compound	symmetry	system	method	remark	Br 3d binding energy minus that of bromine substituting for tellurium in charge state +1 [eV]	Br 3d initial-state CLS vs. Br_Te (q = +1) [eV]	final-state component of the Br 3d CLS (vs. Br_Te with q = +1) [eV]
zinc-blende CdTe	F-43m	Br on Te's site next to a vacancy of Cd, charge -1, atom: Br with 3 Cd at 2.84 Å, part of the defect	r2SCAN ΔSCF	such values missed their lab check, which had only other elements	-0.70	-0.80	0.10